Task: estimate the DFT (r2SCAN) result for cubic Li₂CaAl (Fm-3m).
Answer: calculated band gap 0.00 eV

Task: estimate the hybrid DFT (HSE06) result for Mg6Be24Se25S5 (P-4m2).
Answer: calculated band gap 3.06 eV

Q: What does hybrid DFT (HSE06) give for SrSi2O5 (Pnma)?
A: The calculated band gap is 6.61 eV.

Q: What does hybrid DFT (HSE06) give for trigonal ZnTa₂O₆ (P-3)?
A: The calculated band gap is 5.02 eV.
When ZnTa2O6 (Pbcn) is measured, the band gap is 4.36 eV.

Q: What does hybrid DFT (HSE06) give for monoclinic K₂GaAlSn₄ (P2₁)?
A: The calculated band gap is 0.94 eV.

Q: What does PBE0 give for LuZn2Hf2F15 (C222)?
A: The calculated band gap is 9.29 eV.

Task: estimate the hybrid DFT (HSE06) result for Sr2AgHg2V3O12 (I41/acd).
Answer: calculated band gap 3.39 eV

Q: What does HSE06+D3 give for SnGeTeS (R3m)?
A: The calculated band gap is 0.63 eV.

Q: What does r2SCAN+rVV10 give for tetragonal PdS (P4₂/mmc)?
A: The calculated band gap is 0.00 eV.
When PdS (P42/m) is measured, the band gap is 1.6 eV.

Task: estimate the DFT (r2SCAN) result for trigonal YAg₃In₂ (P-3m1).
Answer: calculated band gap 0.00 eV

Task: estimate the DFT (r2SCAN) result for Rb7Th2Se9 (P2/m).
Answer: calculated band gap 1.08 eV

Q: What does r2SCANh give for orthorhombic TiSn₇O₁₆ (Immm)?
A: The calculated band gap is 3.34 eV.

Q: What does hybrid DFT (HSE06) give for hexagonal Bi₂Ge₂Te₅?
A: The calculated band gap is 0.98 eV.

Task: estimate the hybrid DFT (HSE06) result for triclinic Y₄Al₄O₁₁ (P1).
Answer: calculated band gap 2.77 eV

Q: What does hybrid DFT (HSE06) give for LaZnAlP2O (R3m)?
A: The calculated band gap is 2.17 eV.

Task: estimate the DFT (r2SCAN) result for cubic Mg₃TaN₃F (Pm-3m).
Answer: calculated band gap 0.00 eV